Relaxed structures from a DFT study of the etch step *Ga + *PH2 + HCl(g) → *Ga-Cl + PH3(g) (HCl turning PH2 into PH3; once the site has reacted with 2 HCl) on bare GaP(110)

They can include metastable forms and reference structures, such as a clean host or a free molecule. Learned potentials proposed many of the starting structures, and made any amorphous part.

A slab (ClGa30HP30), relaxed in r2SCAN+rVV10 with the first 24 atoms held:
62
Lattice="11.5331 0 0 0 10.8735 0 0 0 22.5" pbc="T T F"
P 1.923 1.507 6
P 5.767 1.509 6
P 9.61 1.507 6
P 1.922 6.945 6.001
P 5.767 6.945 6
P 9.611 6.945 6.001
Ga 0 0.376 6.609
Ga 3.845 0.375 6.609
Ga 7.688 0.375 6.609
Ga 0 5.812 6.609
Ga 3.845 5.813 6.609
Ga 7.689 5.813 6.609
Ga 1.923 2.694 8.055
Ga 5.767 2.695 8.055
Ga 9.611 2.694 8.055
P 0 4.058 8.123
P 3.844 4.06 8.124
P 7.689 4.06 8.124
Ga 1.922 8.131 8.055
Ga 5.767 8.131 8.055
Ga 9.611 8.131 8.055
P 0 9.496 8.125
P 3.844 9.496 8.125
P 7.689 9.496 8.125
Ga 0.005 0 10.05
Ga 3.828 0.005 10.04
Ga 7.706 0.011 10.034
P 5.767 1.367 10.029
P 1.916 6.81 10.038
P 5.761 6.818 10.044
P 9.616 6.803 10.039
P 1.919 1.391 10.056
P 9.619 1.391 10.053
Ga 0.005 5.421 10.059
Ga 3.837 5.435 10.063
Ga 7.685 5.44 10.056
Ga 5.733 2.786 11.913
P 3.83 9.463 11.936
P 7.693 9.465 11.92
Ga 1.95 2.718 12.044
Ga 9.611 2.712 12.038
P 0.007 4.067 12.009
P 3.832 4.125 12.002
P 7.69 4.081 12.007
Ga 9.627 8.108 12.025
P 0.011 9.478 11.954
Ga 1.92 8.067 12.059
Ga 5.759 8.09 12.062
Ga 0.002 0.337 13.48
Ga 3.644 0.266 13.485
Ga 7.864 0.263 13.468
Ga 0.034 5.839 13.537
Ga 7.67 5.864 13.531
P 5.759 1.263 13.79
Ga 3.874 5.592 13.887
P 1.872 1.525 14.136
P 9.64 1.515 14.123
P 1.95 6.953 14.112
P 5.765 6.991 14.105
P 9.622 6.964 14.092
H 5.744 2.142 14.897
Cl 4.006 4.169 15.587

A slab (Cl2Ga30H2P30), relaxed in r2SCAN+rVV10 with the first 24 atoms held:
64
Lattice="11.5331 0 0 0 10.8735 0 0 0 22.5" pbc="T T F"
P 1.923 1.507 6
P 5.767 1.509 6
P 9.61 1.507 6
P 1.922 6.945 6.001
P 5.767 6.945 6
P 9.611 6.945 6.001
Ga 0 0.376 6.609
Ga 3.845 0.375 6.609
Ga 7.688 0.375 6.609
Ga 0 5.812 6.609
Ga 3.845 5.813 6.609
Ga 7.689 5.813 6.609
Ga 1.923 2.694 8.055
Ga 5.767 2.695 8.055
Ga 9.611 2.694 8.055
P 0 4.058 8.123
P 3.844 4.06 8.124
P 7.689 4.06 8.124
Ga 1.922 8.131 8.055
Ga 5.767 8.131 8.055
Ga 9.611 8.131 8.055
P 0 9.496 8.125
P 3.844 9.496 8.125
P 7.689 9.496 8.125
P 1.926 1.365 10.033
P 5.766 1.354 10.036
P 9.62 1.359 10.03
Ga 0.006 5.429 10.043
Ga 7.684 5.448 10.045
Ga 3.833 5.469 10.03
P 1.909 6.834 10.047
P 9.618 6.805 10.025
P 5.765 6.839 10.067
Ga 0.011 10.857 10.057
Ga 3.834 10.851 10.079
Ga 7.703 10.872 10.057
Ga 5.765 2.791 11.895
P 11.527 4.024 11.937
P 3.81 4.073 11.929
Ga 9.612 2.647 12.007
Ga 1.917 2.658 12.018
P 7.718 4.057 11.965
Ga 9.622 8.095 12.008
P -0.001 9.507 12.002
P 3.838 9.526 12.018
P 7.682 9.478 11.955
Ga 1.933 8.133 12.054
Ga 5.734 8.12 12.105
Ga 0.005 5.773 13.447
Ga 0.029 0.411 13.522
Ga 3.829 5.807 13.476
Ga 7.685 5.817 13.484
Ga 3.59 0.014 13.928
P 5.405 1.604 13.919
Ga 8.322 10.611 13.852
P 1.885 1.578 14.101
P 9.646 1.557 14.11
P 1.9 6.915 14.089
P 5.755 6.899 14.132
P 9.629 6.92 14.065
H 6.593 1.201 14.571
H 5.032 2.613 14.833
Cl 3.794 9.716 15.741
Cl 7.683 9.703 15.687

A slab (Cl2Ga30H2P30), relaxed in r2SCAN+rVV10 with the first 24 atoms held:
64
Lattice="11.5331 0 0 0 10.8735 0 0 0 25" pbc="T T F"
P 1.923 1.507 6
P 5.767 1.509 6
P 9.61 1.507 6
P 1.922 6.945 6.001
P 5.767 6.945 6
P 9.611 6.945 6.001
Ga 0 0.376 6.609
Ga 3.845 0.375 6.609
Ga 7.688 0.375 6.609
Ga 0 5.812 6.609
Ga 3.845 5.813 6.609
Ga 7.689 5.813 6.609
Ga 1.923 2.694 8.055
Ga 5.767 2.695 8.055
Ga 9.611 2.694 8.055
P 0 4.058 8.123
P 3.844 4.06 8.124
P 7.689 4.06 8.124
Ga 1.922 8.131 8.055
Ga 5.767 8.131 8.055
Ga 9.611 8.131 8.055
P 0 9.496 8.125
P 3.844 9.496 8.125
P 7.689 9.496 8.125
P 1.926 1.365 10.033
P 5.766 1.355 10.036
P 9.62 1.359 10.031
Ga 0.006 5.429 10.044
Ga 7.683 5.448 10.045
Ga 3.833 5.469 10.03
P 1.909 6.834 10.047
P 9.619 6.805 10.025
P 5.765 6.839 10.067
Ga 0.011 10.857 10.057
Ga 3.834 10.851 10.079
Ga 7.704 10.872 10.057
Ga 5.765 2.791 11.896
P 11.528 4.024 11.938
P 3.81 4.073 11.929
Ga 9.612 2.647 12.007
Ga 1.918 2.657 12.017
P 7.718 4.056 11.965
Ga 9.624 8.095 12.007
P -0.001 9.507 12.002
P 3.838 9.526 12.018
P 7.682 9.478 11.954
Ga 1.934 8.133 12.053
Ga 5.735 8.12 12.106
Ga 0.005 5.774 13.447
Ga 0.029 0.411 13.522
Ga 3.828 5.807 13.476
Ga 7.686 5.816 13.483
Ga 3.59 0.013 13.927
P 5.404 1.604 13.92
Ga 8.322 10.611 13.851
P 1.886 1.577 14.101
P 9.647 1.556 14.11
P 1.9 6.915 14.09
P 5.756 6.899 14.131
P 9.629 6.921 14.065
H 6.591 1.204 14.576
H 5.027 2.614 14.832
Cl 3.793 9.714 15.739
Cl 7.68 9.706 15.686

A slab (Cl3Ga30H3P30), relaxed in r2SCAN+rVV10 with the first 24 atoms held:
66
Lattice="11.5331 0 0 0 10.8735 0 0 0 25" pbc="T T F"
P 1.923 1.507 6
P 5.767 1.509 6
P 9.61 1.507 6
P 1.922 6.945 6.001
P 5.767 6.945 6
P 9.611 6.945 6.001
Ga 0 0.376 6.609
Ga 3.845 0.375 6.609
Ga 7.688 0.375 6.609
Ga 0 5.812 6.609
Ga 3.845 5.813 6.609
Ga 7.689 5.813 6.609
Ga 1.923 2.694 8.055
Ga 5.767 2.695 8.055
Ga 9.611 2.694 8.055
P 0 4.058 8.123
P 3.844 4.06 8.124
P 7.689 4.06 8.124
Ga 1.922 8.131 8.055
Ga 5.767 8.131 8.055
Ga 9.611 8.131 8.055
P 0 9.496 8.125
P 3.844 9.496 8.125
P 7.689 9.496 8.125
P 1.925 1.366 10.035
P 5.768 1.354 10.034
P 9.62 1.36 10.031
Ga 0.006 5.429 10.045
Ga 7.683 5.448 10.046
Ga 3.833 5.469 10.03
P 1.909 6.835 10.047
P 9.618 6.806 10.025
P 5.764 6.838 10.066
Ga 0.011 10.857 10.057
Ga 3.834 10.853 10.078
Ga 7.705 10.872 10.056
Ga 5.767 2.786 11.894
P 11.526 4.026 11.941
P 3.811 4.071 11.928
Ga 9.611 2.647 12.008
Ga 1.917 2.659 12.02
P 7.717 4.058 11.966
Ga 9.622 8.095 12.008
P 3.84 9.525 12.017
P 7.681 9.479 11.953
P 11.532 9.505 12
Ga 1.933 8.132 12.055
Ga 5.738 8.118 12.105
Ga 0.023 0.407 13.518
Ga 0.002 5.775 13.451
Ga 3.829 5.802 13.478
Ga 7.685 5.815 13.488
Ga 3.597 0.036 13.904
P 5.402 1.631 13.931
Ga 8.309 10.618 13.851
P 1.879 1.576 14.104
P 9.645 1.556 14.111
P 1.902 6.913 14.089
P 5.754 6.899 14.132
P 9.627 6.925 14.068
H 6.57 1.262 14.634
H 4.975 2.651 14.804
Cl 3.774 9.692 15.724
Cl 7.635 9.722 15.677
H 4.606 0.43 17.011
Cl 5.065 1.518 17.559

A slab (Cl3Ga30H3P30), relaxed in r2SCAN+rVV10 with the first 24 atoms held:
66
Lattice="11.5331 0 0 0 10.8735 0 0 0 25" pbc="T T F"
P 1.923 1.507 6
P 5.767 1.509 6
P 9.61 1.507 6
P 1.922 6.945 6.001
P 5.767 6.945 6
P 9.611 6.945 6.001
Ga 0 0.376 6.609
Ga 3.845 0.375 6.609
Ga 7.688 0.375 6.609
Ga 0 5.812 6.609
Ga 3.845 5.813 6.609
Ga 7.689 5.813 6.609
Ga 1.923 2.694 8.055
Ga 5.767 2.695 8.055
Ga 9.611 2.694 8.055
P 0 4.058 8.123
P 3.844 4.06 8.124
P 7.689 4.06 8.124
Ga 1.922 8.131 8.055
Ga 5.767 8.131 8.055
Ga 9.611 8.131 8.055
P 0 9.496 8.125
P 3.844 9.496 8.125
P 7.689 9.496 8.125
P 1.929 1.357 10.024
P 5.769 1.363 10.037
P 9.613 1.371 10.037
Ga 3.842 5.466 10.046
P 1.913 6.826 10.038
P 9.609 6.791 10.017
Ga 11.528 10.871 10.039
Ga 0.005 5.429 10.051
Ga 7.682 5.428 10.057
P 5.774 6.827 10.055
Ga 3.852 10.85 10.082
Ga 7.7 10.872 10.063
Ga 1.96 2.783 11.893
Ga 5.741 2.808 11.891
P 11.524 9.459 11.931
Ga 9.613 2.657 12.017
P 7.711 4.059 12.002
P 11.521 4.052 11.983
P 3.837 4.155 11.978
Ga 9.594 8.076 11.994
P 3.853 9.477 11.997
P 7.663 9.469 11.951
Ga 5.741 8.049 12.116
Ga 1.941 8.088 12.06
Ga 11.423 0.283 13.467
Ga 0.017 5.836 13.492
Ga 7.651 5.835 13.53
P 1.924 1.318 13.767
P 5.455 1.588 13.912
Ga 3.792 5.61 13.883
Ga 8.286 10.576 13.866
Ga 3.8 10.762 13.942
P 9.642 1.526 14.132
P 5.737 6.91 14.148
P 9.609 6.946 14.064
P 1.893 6.978 14.096
H 6.65 1.187 14.549
H 1.808 2.123 14.92
H 5.019 2.553 14.856
Cl 3.601 4.231 15.636
Cl 7.654 9.727 15.725
Cl 3.785 9.781 15.85

A slab (Cl3Ga30P29), relaxed in r2SCAN+rVV10 with the first 24 atoms held:
62
Lattice="11.5331 0 0 0 10.8735 0 0 0 25" pbc="T T F"
P 1.923 1.507 6
P 5.767 1.509 6
P 9.61 1.507 6
P 1.922 6.945 6.001
P 5.767 6.945 6
P 9.611 6.945 6.001
Ga 0 0.376 6.609
Ga 3.845 0.375 6.609
Ga 7.688 0.375 6.609
Ga 0 5.812 6.609
Ga 3.844 5.813 6.609
Ga 7.689 5.813 6.609
Ga 1.923 2.694 8.054
Ga 5.767 2.695 8.055
Ga 9.61 2.694 8.054
P 0 4.058 8.123
P 3.844 4.06 8.124
P 7.689 4.06 8.124
Ga 1.922 8.131 8.055
Ga 5.767 8.131 8.055
Ga 9.611 8.131 8.055
P 0 9.496 8.125
P 3.844 9.496 8.125
P 7.689 9.496 8.125
P 5.766 1.336 10.011
P 1.917 1.367 10.032
P 9.616 1.367 10.032
Ga 0 5.438 10.042
Ga 3.844 5.454 10.046
Ga 7.689 5.455 10.046
P 1.916 6.824 10.045
P 9.617 6.825 10.045
P 5.767 6.837 10.068
Ga 0 10.857 10.062
Ga 3.821 10.858 10.064
Ga 7.712 10.858 10.064
Ga 5.766 2.802 11.82
P 0 4.04 11.935
Ga 1.912 2.66 12.013
Ga 9.621 2.66 12.013
P 3.817 4.057 11.97
P 7.716 4.057 11.97
Ga 1.923 8.127 12.044
Ga 9.611 8.127 12.044
P 0 9.519 12.016
P 3.845 9.507 11.98
P 7.689 9.508 11.98
Ga 5.767 8.131 12.1
Ga 0 0.427 13.541
Ga 3.846 5.816 13.497
Ga 7.687 5.814 13.496
Ga 11.532 5.783 13.457
Cl 5.768 1.395 13.728
Ga 3.493 10.836 13.859
Ga 8.038 10.838 13.859
P 1.902 1.597 14.107
P 9.631 1.597 14.107
P 1.907 6.922 14.086
P 5.767 6.919 14.132
P 9.625 6.922 14.086
Cl 3.948 9.825 15.692
Cl 7.585 9.826 15.692

A slab (Cl3Ga30P29), relaxed in r2SCAN+rVV10 with the first 24 atoms held:
62
Lattice="11.5331 0 0 0 10.8735 0 0 0 25" pbc="T T F"
P 1.923 1.507 6
P 5.767 1.509 6
P 9.61 1.507 6
P 1.922 6.945 6.001
P 5.767 6.945 6
P 9.611 6.945 6.001
Ga 0 0.376 6.609
Ga 3.845 0.375 6.609
Ga 7.688 0.375 6.609
Ga 0 5.812 6.609
Ga 3.845 5.813 6.609
Ga 7.689 5.813 6.609
Ga 1.923 2.694 8.055
Ga 5.767 2.695 8.055
Ga 9.611 2.694 8.055
P 0 4.058 8.123
P 3.844 4.06 8.124
P 7.689 4.06 8.124
Ga 1.922 8.131 8.055
Ga 5.767 8.131 8.055
Ga 9.611 8.131 8.055
P 0 9.496 8.125
P 3.844 9.496 8.125
P 7.689 9.496 8.125
P 5.766 1.335 10.011
P 1.917 1.366 10.032
P 9.615 1.366 10.032
Ga 0 5.439 10.041
Ga 3.844 5.454 10.046
Ga 7.689 5.454 10.046
P 1.916 6.824 10.045
P 9.617 6.825 10.046
P 5.766 6.837 10.067
Ga -0.001 10.856 10.063
Ga 3.821 10.857 10.064
Ga 7.711 10.857 10.065
Ga 5.767 2.803 11.819
P 0 4.04 11.935
Ga 1.911 2.66 12.013
Ga 9.621 2.66 12.013
P 3.817 4.056 11.971
P 7.717 4.057 11.97
Ga 1.922 8.126 12.044
Ga 9.61 8.127 12.045
P -0.001 9.519 12.016
P 3.844 9.507 11.98
P 7.688 9.507 11.98
Ga 5.766 8.131 12.099
Ga 11.531 0.426 13.542
Ga -0.001 5.782 13.457
Ga 3.846 5.814 13.498
Ga 7.686 5.816 13.497
Cl 5.769 1.393 13.727
Ga 3.491 10.835 13.859
Ga 8.033 10.841 13.859
P 1.901 1.597 14.108
P 9.63 1.597 14.107
P 1.907 6.921 14.086
P 5.766 6.92 14.132
P 9.625 6.922 14.086
Cl 3.946 9.825 15.693
Cl 7.582 9.827 15.692

A slab (Cl3Ga30H3P30), relaxed in r2SCAN+rVV10 with the first 24 atoms held:
66
Lattice="11.5331 0 0 0 10.8735 0 0 0 25" pbc="T T F"
P 1.923 1.507 6
P 5.767 1.509 6
P 9.61 1.507 6
P 1.922 6.945 6.001
P 5.767 6.945 6
P 9.611 6.945 6.001
Ga 0 0.376 6.609
Ga 3.845 0.375 6.609
Ga 7.688 0.375 6.609
Ga 0 5.812 6.609
Ga 3.845 5.813 6.609
Ga 7.689 5.813 6.609
Ga 1.923 2.694 8.055
Ga 5.767 2.695 8.055
Ga 9.611 2.694 8.055
P 0 4.058 8.123
P 3.844 4.06 8.124
P 7.689 4.06 8.124
Ga 1.922 8.131 8.055
Ga 5.767 8.131 8.055
Ga 9.611 8.131 8.055
P 0 9.496 8.125
P 3.844 9.496 8.125
P 7.689 9.496 8.125
P 5.771 1.344 10.028
P 1.916 1.363 10.034
P 9.629 1.359 10.033
Ga 3.825 5.477 10.02
Ga 7.698 5.455 10.039
P 9.626 6.813 10.03
Ga 0.003 5.419 10.056
P 1.904 6.836 10.05
P 5.767 6.835 10.06
Ga 0.009 10.841 10.076
Ga 3.827 10.862 10.067
Ga 7.717 10.871 10.059
Ga 5.771 2.834 11.834
P 7.741 4.049 11.942
P 3.792 4.061 11.897
Ga 1.897 2.639 12.028
Ga 9.623 2.601 12.041
P 11.518 4.023 11.966
Ga 9.669 8.108 12.016
P 3.84 9.494 11.999
P 7.696 9.469 11.959
P 0.003 9.556 12.029
Ga 1.886 8.139 12.059
Ga 5.76 8.105 12.093
Ga 3.814 5.78 13.439
Ga 7.708 5.798 13.458
Ga 11.532 5.785 13.477
Ga 3.577 0.162 13.717
Ga 8.323 10.641 13.837
Ga 0.026 0.165 13.923
P 5.423 1.669 13.877
P 1.863 1.591 14.119
P 9.642 1.557 14.137
P 1.922 6.909 14.092
P 5.754 6.856 14.097
P 9.613 6.93 14.079
H 6.603 1.244 14.528
H 5.014 2.642 14.812
Cl 0.046 9.696 15.67
H 5.396 9.679 15.652
Cl 7.428 9.764 15.673
Cl 4.063 9.746 15.801

A slab (Cl3Ga30H3P30), relaxed in r2SCAN+rVV10 with the first 24 atoms held:
66
Lattice="11.5331 0 0 0 10.8735 0 0 0 25" pbc="T T F"
P 1.923 1.507 6
P 5.767 1.509 6
P 9.61 1.507 6
P 1.922 6.945 6.001
P 5.767 6.945 6
P 9.611 6.945 6.001
Ga 0 0.376 6.609
Ga 3.845 0.375 6.609
Ga 7.688 0.375 6.609
Ga 0 5.812 6.609
Ga 3.845 5.813 6.609
Ga 7.689 5.813 6.609
Ga 1.923 2.694 8.055
Ga 5.767 2.695 8.055
Ga 9.611 2.694 8.055
P 0 4.058 8.123
P 3.844 4.06 8.124
P 7.689 4.06 8.124
Ga 1.922 8.131 8.055
Ga 5.767 8.131 8.055
Ga 9.611 8.131 8.055
P 0 9.496 8.125
P 3.844 9.496 8.125
P 7.689 9.496 8.125
P 1.925 1.365 10.035
P 5.768 1.354 10.034
P 9.62 1.36 10.031
Ga 0.006 5.429 10.045
Ga 7.684 5.448 10.045
Ga 3.832 5.469 10.029
P 1.909 6.835 10.048
P 9.618 6.806 10.025
P 5.764 6.838 10.066
Ga 0.011 10.857 10.057
Ga 3.834 10.853 10.078
Ga 7.704 10.872 10.056
Ga 5.767 2.787 11.894
P 11.526 4.025 11.941
P 3.811 4.071 11.926
Ga 9.611 2.645 12.009
Ga 1.916 2.659 12.02
P 7.718 4.057 11.965
Ga 9.622 8.095 12.008
P -0.001 9.506 12.001
P 3.841 9.525 12.018
P 7.681 9.478 11.953
Ga 1.934 8.133 12.055
Ga 5.738 8.117 12.105
Ga 0.023 0.408 13.521
Ga 0.002 5.775 13.451
Ga 3.828 5.801 13.476
Ga 7.686 5.814 13.487
Ga 3.599 0.037 13.906
P 5.4 1.636 13.933
Ga 8.308 10.617 13.851
P 1.88 1.577 14.105
P 9.642 1.554 14.113
P 1.902 6.913 14.089
P 5.754 6.897 14.131
P 9.627 6.925 14.068
H 6.57 1.274 14.638
H 4.965 2.658 14.8
Cl 3.775 9.691 15.725
Cl 7.626 9.725 15.676
H 4.636 0.426 16.998
Cl 5.115 1.5 17.556

A slab (Cl3Ga30H3P30), relaxed in r2SCAN+rVV10 with the first 24 atoms held:
66
Lattice="11.5331 0 0 0 10.8735 0 0 0 25" pbc="T T F"
P 1.923 1.507 6
P 5.767 1.509 6
P 9.61 1.507 6
P 1.922 6.945 6.001
P 5.767 6.945 6
P 9.611 6.945 6.001
Ga 0 0.376 6.609
Ga 3.845 0.375 6.609
Ga 7.688 0.375 6.609
Ga 0 5.812 6.609
Ga 3.845 5.813 6.609
Ga 7.689 5.813 6.609
Ga 1.923 2.694 8.055
Ga 5.767 2.695 8.055
Ga 9.611 2.694 8.055
P 0 4.058 8.123
P 3.844 4.06 8.124
P 7.689 4.06 8.124
Ga 1.922 8.131 8.055
Ga 5.767 8.131 8.055
Ga 9.611 8.131 8.055
P 0 9.496 8.125
P 3.844 9.496 8.125
P 7.689 9.496 8.125
P 1.926 1.365 10.034
P 5.766 1.354 10.031
P 9.621 1.359 10.032
Ga 0.006 5.428 10.044
Ga 7.685 5.447 10.046
Ga 3.833 5.471 10.029
P 1.908 6.834 10.046
P 9.619 6.806 10.025
Ga 7.703 -0.001 10.058
P 5.767 6.839 10.067
Ga 0.012 10.857 10.057
Ga 3.834 10.851 10.078
Ga 5.76 2.794 11.886
P 11.529 4.025 11.94
P 3.808 4.079 11.929
Ga 9.615 2.647 12.009
Ga 1.919 2.657 12.02
P 7.717 4.053 11.963
Ga 9.624 8.092 12.01
P 0.001 9.503 12.001
P 3.838 9.524 12.016
P 7.682 9.476 11.959
Ga 1.936 8.13 12.054
Ga 5.732 8.117 12.107
Ga 0.035 0.408 13.519
Ga 0.007 5.773 13.452
Ga 3.829 5.807 13.483
Ga 7.686 5.808 13.487
Ga 8.329 10.628 13.84
Ga 3.597 0.015 13.924
P 5.41 1.598 13.895
P 1.889 1.576 14.103
P 9.659 1.562 14.117
P 1.901 6.918 14.093
P 5.759 6.898 14.134
P 9.627 6.918 14.067
H 6.619 1.178 14.495
H 5.086 2.591 14.844
Cl 3.828 9.72 15.735
Cl 7.714 9.701 15.701
H 7.383 0.813 16.906
Cl 7.152 2.035 17.265

A slab (Cl3Ga30P29), relaxed in r2SCAN+rVV10 with the first 24 atoms held:
62
Lattice="11.5331 0 0 0 10.8735 0 0 0 25" pbc="T T F"
P 1.923 1.507 6
P 5.767 1.509 6
P 9.61 1.507 6
P 1.922 6.945 6.001
P 5.767 6.945 6
P 9.611 6.945 6.001
Ga 0 0.376 6.609
Ga 3.845 0.375 6.609
Ga 7.688 0.375 6.609
Ga 0 5.812 6.609
Ga 3.845 5.813 6.609
Ga 7.689 5.813 6.609
Ga 1.923 2.694 8.055
Ga 5.767 2.695 8.055
Ga 9.611 2.694 8.055
P 0 4.058 8.123
P 3.844 4.06 8.124
P 7.689 4.06 8.124
Ga 1.922 8.131 8.055
Ga 5.767 8.131 8.055
Ga 9.611 8.131 8.055
P 0 9.496 8.125
P 3.844 9.496 8.125
P 7.689 9.496 8.125
P 5.766 1.295 10.022
P 1.905 1.359 10.02
P 9.629 1.359 10.02
Ga 3.835 5.481 10.032
Ga 7.698 5.481 10.032
P 1.904 6.83 10.047
P 9.63 6.83 10.046
Ga 0 5.424 10.051
P 5.767 6.854 10.078
Ga 0 10.831 10.082
Ga 3.788 10.843 10.08
Ga 7.746 10.843 10.08
Ga 5.766 3.017 11.535
P 0 4.024 11.941
Ga 1.887 2.6 12.019
Ga 9.646 2.6 12.019
P 3.781 4.054 11.957
P 7.752 4.053 11.957
P 3.829 9.505 12.003
P 7.704 9.505 12.003
P 0 9.573 12.046
Ga 1.874 8.131 12.052
Ga 5.767 8.142 12.13
Ga 9.66 8.131 12.051
Ga -0.001 5.771 13.468
Ga 3.842 5.82 13.481
Ga 7.69 5.819 13.48
Ga 0 0.222 13.95
Ga 3.255 10.716 13.913
Ga 8.277 10.717 13.913
P 1.898 1.63 14.12
P 9.635 1.631 14.12
P 1.911 6.91 14.088
P 5.767 6.9 14.136
P 9.621 6.91 14.087
Cl 11.531 9.7 15.635
Cl 3.997 9.801 15.684
Cl 7.529 9.806 15.683
